{"formula": "hydrogen-passivated silicon (110) surface outside the reaction site", "case": "reaction Si3H8(g) → SiH(SiH3)2* + H* (dissociative adsorption) at two bonded surface atoms (bare Si and bare Si), slab model with a 1.25 nm² lateral cell", "xc": "HSE06-D3(BJ)//r2SCAN+rVV10 with a ωB97M-V cluster correction", "remark": "not checked against measurements", "E_ads before reaction (negative = bound) [eV]": -0.73, "E_rxn (product vs. separated reactants) [eV]": -2.65}
{"formula": "SiO2 (amorphous, OH surface density 4.1/nm²)", "case": "etch step (*O)3SiCl + HF(g) → (*O)2SiClF + *OH (HF breaking the Si-O back bond), Si center with bond distances of 1.61, 1.63 and 1.64 Å to O and 2.01 Å to Cl before reaction, 1.64 Å bond cleaved, 1.45 nm² simulation cell", "xc": "HSE06-D3(BJ)//r2SCAN+rVV10 with a CCSD(T) cluster correction", "remark": "not checked against measurements; one patch of a glass that a learned potential made; one site of one small amorphous model; the surface is metastable, as it has a lower form", "adsorption energy E_ads before reaction (negative = exothermic) [eV]": -0.62, "energy of reaction (infinitely separated reactants to product) [eV]": -1.17}